r2SCAN+rVV10//rev-vdW-DF2 run on Ru–CH₂CHCHCH₂ bond cleavage in adsorbed Ru(CH₂CHCHCH₂), giving Ru* + CH₂CHCHCH₂*, on Ru(101̄5) (remark: this method puts whole depositions too far uphill) finished: ΔE_rxn (species adsorbed separately) = -0.13 eV
rev-vdW-DF2 run on loss of one H atom from adsorbed HCOOH to the Ir(211) surface, leaving COOH* and H* (remark: not checked against measurements) finished: ΔE_rxn (species adsorbed separately) = -1.01 eV
rev-vdW-DF2 run on *CH₃N → *CH₂N + *H on the Hf/N-terminated HfN(100) facet (remark: not checked against measurements; the program warned about an electronic state) finished: ΔE_rxn (species adsorbed separately) = 0.10 eV
r2SCAN+rVV10//rev-vdW-DF2 run on CC(O)O* → CO₂* + C* on Mo(110) (remark: not checked against measurements) finished: ΔE_rxn (species adsorbed separately) = -0.52 eV
optB88-vdW//r2SCAN+rVV10 run on Si(100)-(2×1), with one Cl on each dimer atom, reaction PH3 → PH2* + H* (opening one of the surface's Si-Si bonds), 1.18 nm² cell (remark: not checked against measurements) finished: energy of the adsorbed products relative to the separated reactants = 0.37 eV
RPBE//r2SCAN+rVV10 run on bare TiN(100), reaction BuCCH → C6H10* (in which its C bonds to the surface's N; BuCCH = 1-hexyne), 1.16 nm² cell (remark: not checked against measurements) finished: energy of the adsorbed products relative to the separated reactants = 0.40 eV
r2SCAN+rVV10//rev-vdW-DF2 run on loss of one H atom from adsorbed CCHCHCCHCHCH₂CO to the Rh(211) surface, leaving CCHCHCCHCHCHCO* and H* (remark: not checked against measurements; the slab's lower magnetic state isn't used) finished: ΔE_rxn (species adsorbed separately) = -0.20 eV
r2SCAN+rVV10 run on α-cristobalite SiO₂(101) surface with 4.9 single silanol groups/nm², reaction O-SiHCl2* + H → O-SiCl2* + H2 (hydrogen abstraction by a radical; following O-H* + SiHCl3 → O-SiHCl2* + HCl; the grafted Si is bonded to one O of the surface), simulation cell of area 1.63 nm² (remark: not checked against measurements) finished: reaction energy after byproduct desorption, relative to the separated reactants = -0.60 eV, energy of the adsorbed products relative to the separated reactants, prior to desorption = -0.67 eV, energy required to desorb the gaseous product = 0.07 eV
r2SCAN+rVV10 run on clean W(110) surface, reaction [CHO2]* + HfCp(NMe2)3 → NMe2* + [CHO2]Hf(C5H5)(NMe2)2* (HfCp(NMe2)3 = (cyclopentadienyl)tris(dimethylamido)hafnium) at a full inhibitor layer of HCOOH (bound by HCOOH → CHO2* + ½ H2; 7.4 per nm²), less one molecule per cell,, supercell area of 1.48 nm² (remark: not checked against measurements) finished: energy of the adsorbed products relative to the separated reactants = -0.46 eV
HSE06-D3(BJ)//r2SCAN+rVV10 run on otherwise clean Si₀.₅Ge₀.₅(001)-(2×1) strained to the Si lattice constant (−2.0%), reaction SiH3* → SiH2* + H* (decomposition of an adsorbed fragment; the group's H moves to a surface Si atom that is three or more bonds from its site, and its Si atom bonds to a surface Ge atom that is two bonds from its site) at the two atoms of one dimer (Si-SiH3 and Si-H), surface supercell of 2.36 nm² (remark: not checked against measurements; one random arrangement of the alloy; the reference surface relaxed to a lower form) finished: ΔE_r to the product at the lowest-energy site found = -0.52 eV
r2SCAN+rVV10//rev-vdW-DF2 run on loss of one Cl atom from adsorbed BH₂Cl to the Cu(111) surface, leaving BH₂* and Cl* (remark: not checked against measurements) finished: ΔE_rxn (species adsorbed separately) = -0.05 eV
r2SCAN+rVV10//rev-vdW-DF2 run on reaction cyclo[CH2CH2CH2CH2CH]* → cyclo[CH2CH2CH2CHCH]* + H* on Si-terminated HfSi(210) (axes b < c < a) (remark: not checked against measurements) finished: ΔE_rxn (species adsorbed separately) = 0.11 eV